Task: estimate the HSE06 hybrid DFT result for a C dangling bond (backed by three Si) with added F near the interface of SiO2 on the polar faces of 4H-SiC (model 3) (0.9 Å into the 4H-SiC from interface 2, the C face, (000-1), of 4H-SiC against SiO2) (remark: one site in one model; shallow levels aren't counted; a lower structure may be missing; a nearby site is lower; a lower state of another sort isn't counted; includes a wider rearrangement of the stack).
Answer: favoured charge state with the Fermi energy at the 4H-SiC VBM 0.00 e and q(E_F = E_C), 4H-SiC -2 e